Calculated properties

At the r2SCAN meta-GGA level, Au substituting for Cu in Co9AgCu2 (C2/m) (1 in 8) shows a substitutional energy of 0.34 eV.

According to DFT (PBEsol), Zn incorporated on the In sublattice (Zn(In)) in Ag3In (C2/m) (1 out of 8) has a substitutional energy of 0.16 eV.

At the PET-OMAD-S (machine-learned potential) level, P incorporated on the Se sublattice (P(Se)) (site 4 of 4) in W3ReSe8 (Imm2) (1 out of 16) (remark: doubtful: it includes the strain energy of another functional's geometry) shows a substitutional energy of 0.21 eV.

According to r2SCAN meta-GGA, Ag incorporated on the In sublattice (Ag(In)) in Ti5In2Bi (I4/mmm) (1 out of 8) has a substitutional energy of 0.76 eV.

According to DFT (PBEsol), Pt incorporated on the Cu sublattice (Pt(Cu)) in chalcopyrite CuAlS2 (I-42d) (1 out of 8) has a substitutional energy of 1.76 eV.

At the DFT (PBEsol) level, Rh incorporated on the Ge sublattice (Rh(Ge)) in kesterite Cu2ZnGeS4 (I-4) (1 out of 4) shows a substitutional energy of 1.24 eV.

According to optB88-vdW, Zr incorporated on the Hf sublattice (Zr(Hf)) in HfTe3 (P2_1/m) (1 out of 8) (remark: doubtful: it includes the strain energy of another functional's geometry) has a substitutional energy of -0.34 eV.

According to HSE06 hybrid DFT, K substituting for Ba in Ba2ZnAl7 (P-4m2) (1 in 8) (remark: doubtful: it includes the strain energy of another functional's geometry) has a substitutional energy of 1.85 eV.

At the DFT-LDA level, O incorporated on the C sublattice (O(C)) in tetragonal YC2 (I4/mmm) (1 out of 16) (remark: doubtful: it includes the strain energy of another functional's geometry) shows a substitutional energy of -2.98 eV.

At the MACE-MPA-0 (machine-learned potential) level, Si incorporated on the Ge sublattice (Si(Ge)) in Y2Rh3Ge (R-3m) (1 out of 4) shows a substitutional energy of -0.43 eV.

According to r2SCAN meta-GGA, C incorporated on the B sublattice (C(B)) in Sc2Rh4Pt2B (I4/mmm) (1 out of 4) has a substitutional energy of 1.37 eV.

According to r2SCAN meta-GGA, Sb incorporated on the Se sublattice (Sb(Se)) (site 2 of 2) in Pb8SSe6Te (Cmmm) (1 out of 12) has a substitutional energy of 2.00 eV.

According to PET-OMat-S (machine-learned potential), Ru incorporated on the Fe sublattice (Ru(Fe)) in D019 Fe3Ga (1 out of 18) has a substitutional energy of 0.25 eV.

At the SOGGA11 level, Hg incorporated on the Ga sublattice (Hg(Ga)) (site 2 of 2) in CaGa4O7 (C2/c) (1 out of 8) (remark: doubtful: it includes the strain energy of another functional's geometry) shows a substitutional energy of 5.86 eV.

According to r2SCAN meta-GGA, Se substituting for P in La8As3P3N (R-3m) (1 in 6) has a substitutional energy of -1.05 eV.

At the HSE06 hybrid DFT level, Rh substituting for W in D019 WIr3 (P63/mmc) (1 in 6) shows a substitutional energy of 1.99 eV.

At the GAM level, Bi substituting for Sn (site 2 of 2) in MgSn4Se5 (C2/m) (1 in 12) (remark: doubtful: it includes the strain energy of another functional's geometry) shows a substitutional energy of 0.58 eV.

At the HSE06 hybrid DFT level, Al incorporated on the Pt sublattice (Al(Pt)) in MnP-type PtSi (1 out of 16) (remark: doubtful) shows a substitutional energy of 2.35 eV.

At the SevenNet-0 (machine-learned potential) level, Br incorporated on the O sublattice (Br(O)) (4-fold site) in fergusonite YNbO4 (1 out of 16) shows a substitutional energy of 4.57 eV.

At the HSE06 hybrid DFT level, Cl incorporated on the N sublattice (Cl(N)) in Sc4NS (C2/m) (1 out of 6) shows a substitutional energy of 1.92 eV.

According to SOGGA, Ta incorporated on the Hf sublattice (Ta(Hf)) in Hf2Zr3TiN6 (C2/m) (1 out of 6) (remark: doubtful: it includes the strain energy of another functional's geometry) has a substitutional energy of 1.55 eV.

According to DFT (PBEsol), Pb incorporated on the Ga sublattice (Pb(Ga)) (site 1 of 2) in defect chalcopyrite MnGa2S4 (1 out of 10) has a substitutional energy of 1.70 eV.

According to r2SCAN meta-GGA, Bi incorporated on the Pb sublattice (Bi(Pb)) in SrPb2Te3 (C2/m) (1 out of 10) (remark: doubtful) has a substitutional energy of 1.42 eV.

At the SCAN level, Ga incorporated on the Ge sublattice (Ga(Ge)) in Mg2GeO4 (Fd-3m) (1 out of 8) (remark: doubtful: it includes the strain energy of another functional's geometry) shows a substitutional energy of 2.07 eV.

At the MACE-MPA-0 (machine-learned potential) level, Si substituting for P in Ga4NPAs2 (Pmm2) (1 in 4) shows a substitutional energy of 1.34 eV.

At the PET-OMat-S (machine-learned potential) level, Br incorporated on the I sublattice (Br(I)) (next to 3 Mg) in Mg2VI6 (P-1) (1 out of 24) (remark: doubtful: it includes the strain energy of another functional's geometry) shows a substitutional energy of -0.63 eV.

At the SOGGA11 level, Hf incorporated on the Ta sublattice (Hf(Ta)) (site 1 of 3) in Ta3Nb2C2N3 (P3m1) (1 out of 12) shows a substitutional energy of 0.27 eV.

At the r2SCAN+rVV10 level, Al incorporated on the Co sublattice (Al(Co)) in ZrTaCo4 (F-43m) (1 out of 16) shows a substitutional energy of -0.67 eV.

According to TM, Ge substituting for Sn in Mg3RuPd2Sn3 (P-62m) (1 in 9) (remark: doubtful: it includes the strain energy of another functional's geometry) has a substitutional energy of 0.13 eV.

According to DFT-LDA, Se incorporated on the Te sublattice (Se(Te)) (next to 3 Hf) in a sheet of Hf3TiTe8 (1 out of 24) (remark: doubtful: it includes the strain energy of another functional's geometry) has a substitutional energy of -0.90 eV.

According to SOGGA11, Cu incorporated on the Ni sublattice (Cu(Ni)) in TiTaNiAu (P4mm) (1 out of 8) (remark: doubtful: it includes the strain energy of another functional's geometry) has a substitutional energy of 0.57 eV.

At the PET-MAD-S 1.6 (machine-learned potential) level, Se incorporated on the P sublattice (Se(P)) (next to 3 Al and 1 In) in InAl2P2Sb (Cm) (1 out of 12) shows a substitutional energy of -0.22 eV.